Calculations on erbium iron boride (ErFe2B2) in I4/mmm with r2SCAN meta-GGA yield a plasma frequency of 4.25 eV, a rms Fermi velocity of 5.19 ×10⁵ m/s, a resistivity times mean free path of 15.3 ×10⁻¹⁶ Ω m², a lowest plasma frequency of 3.86 eV, a highest plasma frequency of 4.94 eV and a resistivity times mean free path along best axis of 13.1 ×10⁻¹⁶ Ω m².
Calculations on Pr5Ni6In11 intermetallic in Cmmm with r2SCAN meta-GGA yield a plasma frequency of 2.07 eV, a rms Fermi velocity of 3.15 ×10⁵ m/s, a resistivity times mean free path of 39.6 ×10⁻¹⁶ Ω m², a lowest plasma frequency of 1.30 eV, a highest plasma frequency of 3.01 eV and a resistivity times mean free path along best axis of 20.9 ×10⁻¹⁶ Ω m².
With r2SCAN meta-GGA, we obtain for FeAgZn4 intermetallic in P4/mmm a plasma frequency of 7.19 eV, a rms Fermi velocity of 10.0 ×10⁵ m/s, a resistivity times mean free path of 10.9 ×10⁻¹⁶ Ω m², a lowest plasma frequency of 7.06 eV, a highest plasma frequency of 7.25 eV and a resistivity times mean free path along best axis of 10.5 ×10⁻¹⁶ Ω m².
With r2SCAN+U, we obtain for CaCo(PO4)2 in C2/m a plasma frequency of 1.03 eV, a rms Fermi velocity of 1.37 ×10⁵ m/s, a resistivity times mean free path of 71.8 ×10⁻¹⁶ Ω m², a lowest plasma frequency of 0.57 eV, a highest plasma frequency of 1.23 eV and a resistivity times mean free path along best axis of 54.9 ×10⁻¹⁶ Ω m².
Calculations on V2Ni3Rh3 intermetallic in Pmmm with r2SCAN meta-GGA yield a plasma frequency of 3.34 eV, a rms Fermi velocity of 2.64 ×10⁵ m/s, a resistivity times mean free path of 14.3 ×10⁻¹⁶ Ω m², a lowest plasma frequency of 2.80 eV, a highest plasma frequency of 3.70 eV and a resistivity times mean free path along best axis of 12.1 ×10⁻¹⁶ Ω m².
With r2SCAN meta-GGA, we obtain for Y3Cu2Al7 intermetallic in R-3m a plasma frequency of 3.77 eV, a rms Fermi velocity of 5.03 ×10⁵ m/s, a resistivity times mean free path of 18.9 ×10⁻¹⁶ Ω m², a lowest plasma frequency of 3.38 eV, a highest plasma frequency of 3.95 eV and a resistivity times mean free path along best axis of 17.1 ×10⁻¹⁶ Ω m².
With r2SCAN meta-GGA, we obtain for LiPa2O5 in C2/c a plasma frequency of 0.41 eV, a rms Fermi velocity of 0.59 ×10⁵ m/s, a resistivity times mean free path of 182 ×10⁻¹⁶ Ω m², a lowest plasma frequency of 0.25 eV, a highest plasma frequency of 0.57 eV and a resistivity times mean free path along best axis of 103 ×10⁻¹⁶ Ω m².
With r2SCAN meta-GGA, we obtain for HfGa2Al intermetallic in I4/mmm a plasma frequency of 5.30 eV, a rms Fermi velocity of 8.31 ×10⁵ m/s, a resistivity times mean free path of 15.2 ×10⁻¹⁶ Ω m², a lowest plasma frequency of 5.13 eV, a highest plasma frequency of 5.38 eV and a resistivity times mean free path along best axis of 14.9 ×10⁻¹⁶ Ω m².